Computed values

CdSr2Ca2O5 [Cm]
functional: DFT (r2SCAN)
electron effective mass: 0.42 electron masses

Al4As3CdSbSe [No. 6]
functional: DFT (r2SCAN)
remark: doubtful
electron effective mass: 0.15 electron masses

cadmium iodide (CdI2) [No. 166]
functional: DFT (LDA)
electron effective mass: 0.56 electron masses

ordered Cd0.5Mg0.125Zn0.375S0.25Te0.75 [No. 8]
functional: DFT (PBEsol)
electron effective mass: 0.09 electron masses